First-principles data

formula & symmetry & method & mean Bader basin volume (Ti) [Å³] & mean Bader basin volume (Co) [Å³] & mean Bader basin volume (Ir) [Å³] & mean Bader basin volume (Ag) [Å³] & mean Bader basin volume (Al) [Å³] \\
\hline
Ti₂CoIr₂AgAl₂ & P-4m2 & r2SCAN & 9.2 & 14.5 & 26.0 & 17.6 & 6.2 \\